DFT results

Sb substituting for Te in Ge7S2Se4Te (R3m) (1 in 4) was studied in PBEsol (remark: doubtful: it relaxed to a cell whose proportions differ from the given one's by over 8%), where its substitution energy equals 0.60 eV.
Within LDA, Bi_{Sb} in AlCdSbSe (R3m) (site fraction 1/16) (remark: doubtful: it includes the strain energy of another functional's geometry) is found to have a substitution energy of 0.50 eV.
Cd_{Zn} in Mn3O7Zn (R-3) (site fraction 1/4) was studied in GAM (remark: not the ground state; doubtful: it includes the strain energy of another functional's geometry), where its substitution energy equals 0.70 eV.
Sc_{Ti} in Ag2Cu2S4Ti (I-42m) (site fraction 1/4) was studied in r2SCAN, where its substitution energy equals 0.46 eV.
Within PET-OMat-S (machine-learned potential), Sn_{Pb} in CuPbS3Y (Pnma) (site fraction 1/8) is found to have a substitution energy of 0.40 eV.
Within LDA, F substituting for O (2-fold site) in ZnP2O4H4 (Pmma) (1 in 16) (remark: doubtful: it includes the strain energy of another functional's geometry) is found to have a substitution energy of 2.46 eV.
Te_{Sb} (site 6 of 8) in Al3Ga3In2Sb8 (P1) (site fraction 1/16) was studied in MACE-MPA-0 (machine-learned potential), where its substitution energy equals -0.24 eV.
Nb_{Ti} (site 2 of 3) in Cu3Ti5 (P4/mmm) (site fraction 1/20) was studied in r2SCAN, where its substitution energy equals 0.37 eV.
Within PBEsol, Bi substituting for Zn in ZnGaAlS4 (I-4) (1 in 5) is found to have a substitution energy of 3.15 eV.
Within HSE06, Ir_{Ru} in BGa2Ru2Y (P4/mmm) (site fraction 1/8) is found to have a substitution energy of -0.34 eV.
Sn_{Ga} (next to 1 As and 3 P) in AsGa3InP3 (Amm2) (site fraction 1/12) was studied in rev-vdW-DF2 (remark: doubtful: it includes the strain energy of another functional's geometry), where its substitution energy equals 1.40 eV.
Within r2SCAN, Cl_{S} (site 7 of 10) in S5Ta3 (P1) (site fraction 1/20) is found to have a substitution energy of 0.40 eV.
Within PBEsol, Ge_{Si} in O4SiZn2-V (Imma) (site fraction 1/4) is found to have a substitution energy of 3.16 eV.
Within r2SCAN, Cd_{Sn} in AgSnZnZr (Pmmm) (site fraction 1/8) is found to have a substitution energy of 0.65 eV.
Within PET-MAD-S 1.6 (machine-learned potential), Ga substituting for Sn in MgTl2SnTe4 (I-42m) (1 in 4) is found to have a substitution energy of -0.22 eV.
P_{S} (next to 1 Ca and 3 Mo) in Chevrel phase CaMo6S8 (site fraction 1/16) was studied in SevenNet-0 (machine-learned potential), where its substitution energy equals 0.96 eV.
Within optB88-vdW, Pb substituting for Sb (site 3 of 3) in La4Ni3Sb8 (Fmm2) (1 in 16) (remark: doubtful: it includes the strain energy of another functional's geometry) is found to have a substitution energy of 0.99 eV.
Within SG4, Te_{Sb} (site 2 of 2) in a sheet of InSbSe (site fraction 1/12) (remark: doubtful: it includes the strain energy of another functional's geometry) is found to have a substitution energy of 0.51 eV.
Pb_{In} (12-fold site) in FeIn5La (P4/mmm) (site fraction 1/20) was studied in PBEsol (remark: not the ground state), where its substitution energy equals 0.11 eV.
Within PBEsol, B substituting for C (next to 2 Hf and 4 Ta) in HfTa4C5 (I4/m) (1 in 15) is found to have a substitution energy of 0.36 eV.
Ge_{Ga} in CGa6Ti10 (P-31m) (site fraction 1/18) was studied in HSE06, where its substitution energy equals -0.82 eV.
Na substituting for Ca (12-fold site) in Ca3Pd9B2Sn (P-3m1) (1 in 6) was studied in PET-OMAD-S (machine-learned potential), where its substitution energy equals 1.77 eV.
Within SevenNet-0 (machine-learned potential), Sb substituting for Pt in Pt (Fm-3m) (1 in 27) is found to have a substitution energy of -0.83 eV.
Within r²SCAN+SOC, Nb_{Ta} (12-fold site) in B2Ta3 (P4/mbm) (site fraction 1/24) is found to have a substitution energy of 0.07 eV.
Within PBEsol, Pd_{Sn} in IrSn2 (Fm-3m) (site fraction 1/16) is found to have a substitution energy of 0.66 eV.
Within PBEsol, Ag_{Pt} in CuPdPtSn (I-4m2) (site fraction 1/8) is found to have a substitution energy of 1.07 eV.
Bi_{Sb} in HgPSb (P3m1) (site fraction 1/9) was studied in LDA (remark: doubtful: it includes the strain energy of another functional's geometry), where its substitution energy equals 0.13 eV.
Within MACE-MPA-0 (machine-learned potential), S substituting for Cl in AgBi2Se3Cl (P21/m) (1 in 4) is found to have a substitution energy of 1.63 eV.
Se_{Cl} in Bi2ClEuO4 (P4/mmm) (site fraction 1/4) was studied in PET-OMat-S (machine-learned potential), where its substitution energy equals 2.62 eV.
Within OFR2, Mo_{Hf} in HfTe (P4/nmm) (site fraction 1/16) (remark: doubtful: it includes the strain energy of another functional's geometry) is found to have a substitution energy of 1.89 eV.
Within HSE06, Ga_{Al} in AgAlSe4Zn2 (I-42m) (site fraction 1/5) is found to have a substitution energy of 0.75 eV.
Cl_{S} (next to 3 Cu and 1 Ge) in Cu2GeS3 (Imm2) (site fraction 1/15) was studied in LDA (remark: doubtful: it includes the strain energy of another functional's geometry), where its substitution energy equals 0.50 eV.